Calculated properties

NbInO3 [R-3]
functional: r²SCAN+rVV10
bulk modulus: 39 GPa

V4Cu3Ag9O16 [P1]
functional: DFT-r2SCAN
bulk modulus: 71 GPa

ordered Ga0.5Al0.5F3 [Fm-3m]
functional: DFT-r2SCAN
bulk modulus: 132 GPa

Co4ZnB4 [Immm]
functional: DFT-r2SCAN
bulk modulus: 224 GPa